1. Ag2GaBTe2Se2 in C2, monoclinic: HSE12s (remark: doubtful: it includes the strain energy of another functional's geometry) ΔH_mix relative to Ag2GaBSe4 (I-4) and Ag2GaBTe4 (I-4) 11.34 meV per atom